Calculated properties

With revPBE, we obtain for Sr4Nb2TiPbO12 in P4/mmm (remark: doubtful: it includes the strain energy of another functional's geometry) a mixing enthalpy with respect to P4/mmm Sr2NbTiO6 and P4/mmm Sr2NbPbO6 of 5.284 meV atom⁻¹.